Q: What does LAK with a full core hole on r2SCAN geometries give for an O atom (of a hydroxyl; neighbours Zn at 1.97 Å (which has 4 O), In at 2.12 Å (4 O), In at 2.49 Å (6 O); H at 0.975 Å; 0.97 Å from the defect) at interstitial H (charge +1; as a hydroxyl; nearest metals Zn at 2.4 Å, In at 2.6 Å, In at 2.9 Å, In at 3.1 Å and Ga at 3.2 Å) in InGaZnO4 in a low-density amorphous state at 5.24 g/cm³ (1 eV broadening, energy scale calibrated to ZnO's measured peak) (remark: such values missed their lab check; a learned potential made the glass)?
A: The X-ray absorption onset E_onset at the O K edge (0.25 Mb criterion) is 533.54 eV, the centroid energy of the O K-edge absorption spectrum between 528 and 548 eV is 539.18 eV, the position of the 1st of 2 absorption peaks at the O K edge is 535.7 eV and the E_peak (O K-edge XAS, 2nd of 2 peaks) is 541.4 eV.

Task: estimate the LAK with a full core hole on r2SCAN geometries result for an O atom (neighbours Ga at 1.89 Å (which has 5 O), Ga at 1.98 Å (5 O), In at 2.12 Å (5 O)) in amorphous ternary oxide containing indium and gallium in a mole ratio of 2 to 1 (defect-free, quenched sample 6, 1 eV broadening, energy scale calibrated to ZnO's measured peak) (remark: such values missed their lab check; a learned potential made the glass).
Answer: X-ray absorption onset E_onset at the O K edge (0.25 Mb criterion) 532.29 eV, centroid energy of the O K-edge absorption spectrum between 528 and 548 eV 538.63 eV, position of the 1st of 3 absorption peaks at the O K edge 534.0 eV, E_peak (O K-edge XAS, 2nd of 3 peaks) 538.1 eV and O K-edge XANES peak position (peak 3 of 3) 547.3 eV